According to PET-OMat-S (machine-learned potential), Pb3Ge2Si in P3m1 has a polycrystalline shear modulus in the Voigt-Reuss-Hill approximation of 23.89 GPa, a VRH Young's modulus of 59.90 GPa, an elastic stiffness coefficient c11 of 76.36 GPa, an elastic stiffness coefficient c12 of 24.87 GPa, an elastic stiffness coefficient c13 of 20.52 GPa and an elastic stiffness coefficient c33 of 79.79 GPa.